Calculated properties

* the aqueous cleavage of the B-O bond of B(OH)F-OSi(OH)3 (a cluster model of borosilicate glass) by HF, 3 further explicit waters, etchant at 1 mol/L, associative path: LC-ωPBE-D3(BJ)/SMD//B3LYP-D4 (remark: this method missed its lab check) Δ‡G at 25 °C (greatest increase from the reactants or any preceding local minimum, counting those off the path) 54.2 kJ/mol, log10 of the reaction rate per bond in 1/s from the Eyring equation at 25 °C with 1 M etchant 3.3
* the aqueous cleavage of the Si-Si bond of Si(SiH3)2(OH)-SiH3 (a cluster model of silicon) by OH⁻, 3 further explicit waters, etchant at 1 mol/L, associative path: DLPNO-CCSD(T)/CBS//B3LYP-D4 plus ωB97M-V/SMD solvation (remark: this method missed its lab check) ΔG‡ at 25 °C (maximum rise in G from the reactants or any prior minimum) 61.8 kJ/mol, log10 of the reaction rate per bond in 1/s from the Eyring equation at 25 °C with 1 M etchant 2.0